r²SCAN+rVV10 gives Be1 Cl4 Ga1 Li1 (P2₁/m) a ⟨q_Bader⟩(Li) of 0.92 e, a ⟨q_Bader⟩(Be) of 1.72 e, a ⟨q_Bader⟩(Ga) of 0.79 e and a ⟨q_Bader⟩(Cl) of -0.86 e. DFT-r2SCAN predicts that Au2 Ca1 In2 (Pnma) has a ⟨q_Bader⟩(Ca) of 1.48 e, a ⟨q_Bader⟩(Au) of -1.12 e and a ⟨q_Bader⟩(In) of 0.39 e. r²SCAN+rVV10 gives Au2 Bi1 Sr1 (Fm3̄m) a ⟨q_Bader⟩(Sr) of 1.39 e, a ⟨q_Bader⟩(Au) of -0.79 e and a ⟨q_Bader⟩(Bi) of 0.18 e. DFT-r2SCAN gives B1 La1 Ni2 Pt1 (Imma) a ⟨q_Bader⟩(La) of 1.60 e, a ⟨q_Bader⟩(Ni) of -0.22 e, a ⟨q_Bader⟩(Pt) of -1.01 e and a ⟨q_Bader⟩(B) of -0.15 e. DFT-r2SCAN predicts that MoNiPt14 (P4/mmm) has a ⟨q_Bader⟩(Mo) of 1.33 e, a ⟨q_Bader⟩(Ni) of 0.59 e and a ⟨q_Bader⟩(Pt) of -0.14 e. DFT-r2SCAN predicts that Ag1 Au4 La2 Si3 (P4̄m2) has a ⟨q_Bader⟩(La) of 1.66 e, a ⟨q_Bader⟩(Ag) of -0.08 e, a ⟨q_Bader⟩(Au) of -1.04 e and a ⟨q_Bader⟩(Si) of 0.30 e. DFT-r2SCAN gives Cr3 Sn2 V3 (R32) a ⟨q_Bader⟩(V) of 0.52 e, a ⟨q_Bader⟩(Cr) of 0.20 e and a ⟨q_Bader⟩(Sn) of -1.08 e. r²SCAN+rVV10 gives In1 La2 Na1 Se4 (P2/m) a ⟨q_Bader⟩(Na) of 0.88 e, a ⟨q_Bader⟩(La) of 1.83 e, a ⟨q_Bader⟩(In) of 0.59 e and a ⟨q_Bader⟩(Se) of -1.28 e. DFT-r2SCAN gives Ge2 Nd1 Ni1 (Cmcm) a ⟨q_Bader⟩(Nd) of 1.54 e, a ⟨q_Bader⟩(Ni) of -0.50 e and a ⟨q_Bader⟩(Ge) of -0.52 e. r²SCAN+U gives Mn2Si2O7 (Cmcm) a ⟨q_Bader⟩(Mn) of 1.91 e, a ⟨q_Bader⟩(Si) of 3.32 e and a ⟨q_Bader⟩(O) of -1.49 e. DFT-r2SCAN gives Cu2 S2 Te1 Zr1 (C2/m) a ⟨q_Bader⟩(Cu) of 0.36 e, a ⟨q_Bader⟩(Zr) of 1.95 e, a ⟨q_Bader⟩(Te) of -0.75 e and a ⟨q_Bader⟩(S) of -0.96 e. DFT-r2SCAN predicts that Ga1 N1 Nb3 (Cmcm) has a ⟨q_Bader⟩(Nb) of 0.96 e, a ⟨q_Bader⟩(Ga) of -1.12 e and a ⟨q_Bader⟩(N) of -1.76 e. DFT-r2SCAN gives Bi1 Pd9 Ti2 (P4/mmm) a ⟨q_Bader⟩(Ti) of 1.59 e, a ⟨q_Bader⟩(Pd) of -0.42 e and a ⟨q_Bader⟩(Bi) of 0.57 e. DFT-r2SCAN predicts that Al11 Ca3 (Immm) has a ⟨q_Bader⟩(Ca) of 1.30 e and a ⟨q_Bader⟩(Al) of -0.36 e. r²SCAN+U predicts that Fe16 Ni5 O32 Zn3 (P1) has a ⟨q_Bader⟩(Zn) of 1.34 e, a ⟨q_Bader⟩(Ni) of 1.32 e, a ⟨q_Bader⟩(Fe) of 1.89 e and a ⟨q_Bader⟩(O) of -1.28 e. r²SCAN+rVV10 predicts that C₁₅H₁₄O₆ (P2₁) has a ⟨q_Bader⟩(C) of 0.37 e, a ⟨q_Bader⟩(H) of 0.08 e and a ⟨q_Bader⟩(O) of -1.11 e. r²SCAN+rVV10 gives CsPaS3 (Pm-3m) a ⟨q_Bader⟩(Cs) of 0.82 e, a ⟨q_Bader⟩(Pa) of 2.35 e and a ⟨q_Bader⟩(S) of -1.06 e. DFT-r2SCAN gives Ag2 Au4 Sn1 (Cmmm) a ⟨q_Bader⟩(Ag) of 0.23 e, a ⟨q_Bader⟩(Au) of -0.33 e and a ⟨q_Bader⟩(Sn) of 0.86 e. r²SCAN+rVV10 gives As1 Au1 Sr2 (Fm3̄m) a ⟨q_Bader⟩(Sr) of 1.40 e, a ⟨q_Bader⟩(Au) of -1.12 e and a ⟨q_Bader⟩(As) of -1.68 e. DFT-r2SCAN predicts that Au9 Ca2 Ga3 (C222) has a ⟨q_Bader⟩(Ca) of 1.47 e, a ⟨q_Bader⟩(Au) of -0.53 e and a ⟨q_Bader⟩(Ga) of 0.61 e. DFT-r2SCAN gives Sr2GaIrO6 (P21/c) a ⟨q_Bader⟩(Sr) of 1.63 e, a ⟨q_Bader⟩(Ga) of 2.06 e, a ⟨q_Bader⟩(Ir) of 2.02 e and a ⟨q_Bader⟩(O) of -1.22 e. DFT-r2SCAN gives HfNi15Sb4 (P4/mmm) a ⟨q_Bader⟩(Hf) of 1.60 e, a ⟨q_Bader⟩(Ni) of -0.19 e and a ⟨q_Bader⟩(Sb) of 0.30 e. DFT-r2SCAN gives Gd1 Na9 S12 Si4 (C2) a ⟨q_Bader⟩(Na) of 0.87 e, a ⟨q_Bader⟩(Gd) of 1.98 e, a ⟨q_Bader⟩(Si) of 2.01 e and a ⟨q_Bader⟩(S) of -1.48 e. DFT-r2SCAN gives Sc4Rh2Pd3 (P-3m1) a ⟨q_Bader⟩(Sc) of 1.57 e, a ⟨q_Bader⟩(Rh) of -1.43 e and a ⟨q_Bader⟩(Pd) of -1.14 e.